Simulation summary

tetragonal Cu2Y3 in P4/mbm, #127 by r2SCAN -> ρ × λ (worst axis) 19.2 ×10⁻¹⁶ Ω m²
monoclinic Pt8IrFe2 in C2/m, #12 by r2SCAN -> ρ × λ (worst axis) 18.8 ×10⁻¹⁶ Ω m², transport spin polarization 11 %
tetragonal AlIn2Sc9 in P4/mmm, #123 by r2SCAN -> ρ × λ (worst axis) 29.9 ×10⁻¹⁶ Ω m², transport spin polarization 28 %
trigonal PdCoBiO6 in P-31c, #163 by r2SCAN+U -> ρ × λ (worst axis) 295 ×10⁻¹⁶ Ω m²